Calculated properties

At the r2SCAN+rVV10 level, Ta2SiTe4 in P21/c shows an in-plane electron effective mass of 0.30 m_0, an electron DOS effective mass of 0.83 m_0, an effective density of states at the conduction band edge at 300 K of 1.9e+19 cm⁻³, a spacing of the two lowest CBs of 0.02 eV, an effective mass of a hole (m*_h) of 0.78 m_0 and an in-plane hole effective mass m*_h,∥ of 0.66 m_0.
At the r2SCAN level, YVGe3 in P63/mmc shows an enthalpy of formation of -0.5 eV/atom.
According to r2SCAN, HfIrGa in P-62m has a Fermi-level density of states of 0.31 per eV per atom.
At the r2SCAN+U+rVV10 level, InCrF6 in C2/m shows a 5s-projected electron count per In site in the occupied bands of 0.4, a normalized first moment of the occupied In 5s projected density of states about the VBM of -6.28 eV, a 5p-projected electron count per In site in the occupied bands of 0.5, a normalized first moment of the occupied In 5p projected density of states about the VBM of -4.66 eV, a 3d-projected electron count per Cr site in the occupied bands of 3.8 and a normalized first moment of the occupied Cr 3d projected density of states about the VBM of -1.99 eV.
At the r2SCAN level, Sr3YAl8 in R3m shows a ρλ along the worst axis of 22.9 ×10⁻¹⁶ Ω m².
According to r2SCAN+rVV10, CsAgCeBr6 in P-31c has an effective hole mass parallel to the ab plane of 11 m_0 and a hole effective mass along the c axis of 28 m_0.
At the r2SCAN+rVV10 level, AuIn5Te8 in P-42m shows an energy above hull (E_hull) of 4 meV/atom, a cohesive energy per atom of 3.02 eV/atom, a volumetric mass density of 6.14 g/cc and a DFT+SOC formation energy of -0.371 eV/atom.
According to r2SCAN, ScAs3O9 in Cc has a C46 of 1.1 GPa.
At the r2SCAN level, NbRhPt2 in P4/mmm shows a R at λ = 450 nm of 62 %, a R at λ = 550 nm of 61 %, a R at λ = 633 nm of 62 % and a R at λ = 650 nm of 63 %.
According to r2SCAN, BaMg2Hf2O7 in I4/mmm has a magnitude of the Mg quadrupole coupling constant of 5.64 MHz, a max. NQR freq. (Mg) of 1.69 MHz, a principal component of the electric field gradient at the hafnium site of -0.72 ×10²¹ V/m², an EFG asymmetry parameter η at the Hf site of 0.00, a magnitude of the Hf quadrupole coupling constant of 58.5 MHz and a max. NQR freq. (Hf) of 12.5 MHz.
At the r2SCAN+rVV10 level, C18H13Cl2NO3 in P-1 shows an energy above hull (E_hull) of 272 meV/atom, a cohesive energy per atom of 5.17 eV/atom and a volumetric mass density of 1.58 g/cc.
According to r2SCAN, Hf2RuRh in Pmma has a principal component of the electric field gradient at the ruthenium site of 0.55 ×10²¹ V/m², an EFG asymmetry parameter η at the Ru site of 0.58, a magnitude of the Ru quadrupole coupling constant of 6.10 MHz, a max. NQR freq. (Ru) of 1.73 MHz, a principal component of the electric field gradient at the rhodium site of 0.98 ×10²¹ V/m² and an EFG asymmetry parameter η at the Rh site of 0.27.
At the r2SCAN level, Zr4NiGa3 in Pmm2 shows an orbital-resolved DOS at E_F for Zr 4d (eV⁻¹ per Zr atom) of 1.07, an orbital-resolved DOS at E_F for Ni 3d (eV⁻¹ per Ni atom) of 0.68, an orbital-resolved DOS at E_F for Ga 4s (eV⁻¹ per Ga atom) of 0.011 and an orbital-resolved DOS at E_F for Ga 4p (eV⁻¹ per Ga atom) of 0.23.
According to r2SCAN, SrScCu10 in Pmmm has an average Bader charge of Sr of 1.33 e, an average Bader charge of Sc of 1.66 e and an average Bader charge of Cu of -0.30 e.
According to r2SCAN, KNO3 in R3m has an average Bader charge of K of 0.90 e, an average Bader charge of N of 0.88 e and an average Bader charge of O of -0.59 e.
At the r2SCAN+rVV10 level, Rb2HgGa2Cl6 in P-1 shows a mean Bader atomic volume of rubidium of 29.1 Å^3, a mean Bader atomic volume of mercury of 42.0 Å^3, a mean Bader atomic volume of gallium of 15.7 Å^3 and a mean Bader atomic volume of chlorine of 33.9 Å^3.
According to r2SCAN, Al5O8 in P63mc has a Fermi-level density of states of 0.34 per eV per atom.
At the r2SCAN+U level, Mn2SnV3(PO4)6 in P1 shows a shortest P–O bond length of 1.50 angstrom, a shortest V–O bond length of 1.86 angstrom, a shortest Sn–O bond length of 1.99 angstrom and a shortest Mn–O bond length of 2.16 angstrom.
According to r2SCAN, CaCu3Ga5 in Cmcm has an imaginary part of the interband dielectric function at 0.5 eV of 74, an imaginary part of the interband dielectric function at 0.75 eV of 53, an imaginary part of the interband dielectric function at 1 eV of 50, an imaginary part of the interband dielectric function at 1.25 eV of 39, an imaginary part of the interband dielectric function at 1.5 eV of 37 and an imaginary part of the interband dielectric function at 2 eV of 29.
At the r2SCAN level, FeRh3Ir6 in P21/m shows a cell volume per atom of 14 A^3/atom.
According to r2SCAN+rVV10, C9H16N3O2P in P21 has an electron DOS effective mass of 6.0 m_0, an effective density of states at the conduction band edge at 300 K of 3.6e+20 cm⁻³, a spacing of the two lowest CBs of 0.00 eV, an effective mass of a hole (m*_h) of 4.6 m_0, a density-of-states mass m_d* for holes of 5.0 m_0 and a hole effective density of states (Nv) at 300 K of 2.8e+20 cm⁻³.
At the r2SCAN level, CsRhMo2O8 in P-3m1 shows an energy above hull (E_hull) of 11 meV/atom, a cohesive energy per atom of 5.26 eV/atom and a volumetric mass density of 4.06 g/cc.
According to r2SCAN+rVV10, K4InNp3S8 in R-3m has a total DOS at the Fermi energy calculated with SOC of 0.24 per eV per atom.
According to r2SCAN, Ca2AgGa5 in Cmcm has an average Bader charge of Ca of 1.38 e, an average Bader charge of Ag of -0.93 e and an average Bader charge of Ga of -0.37 e.
At the r2SCAN level, Ti3IrGa2 in P4/mmm shows an imaginary part of the interband dielectric function at 3 eV of 15 and an imaginary part of the interband dielectric function at 5 eV of 10.
At the r2SCAN+rVV10 level, SmYGeI2 in P3m1 shows an electron effective mass in the ab plane of 0.24 m_0 and an electron effective mass along c of 1.3 m_0.
At the r2SCAN+rVV10 level, AcHBr2 in P63/mmc shows an energy above hull (E_hull) of 0.0 meV/atom, a cohesive energy per atom of 4.13 eV/atom, a volumetric mass density of 5.81 g/cc and a DFT+SOC formation energy of -1.845 eV/atom.
According to HSE06, Ag2BeSiS4 in I-4 has a theoretical band gap of 3.4 eV.
According to r2SCAN shifted to the HSE06 gap, Cs2Pb(OH)6 in R-3 has an ordinary index n_o at 589 nm (E ⊥ c) of 1.73 and a refractive index at 589 nm for light polarized along c of 1.74.
According to r2SCAN, CaLa3In4 in P4/mmm has a free-carrier plasma energy without interband screening of 3.28 eV, a smallest principal Drude plasma energy ħω_p of 2.95 eV, a position of the lowest plasmon resonance of 11.52 eV, a −Re(ε)/Im(ε) at a wavelength of 633 nm of 0.26, a fraction of incident sunlight absorbed by an opaque specimen of 40 % and a visible light transmittance of a 10 nm film of 22 %.
At the r2SCAN level, SrLaSi3 in Cmcm shows an average Bader charge of Sr of 1.25 e, an average Bader charge of La of 1.38 e and an average Bader charge of Si of -0.88 e.
At the r2SCAN level, Ag3RhBr2F6 in C2/m shows a Fermi-level density of states of 0.37 per eV per atom.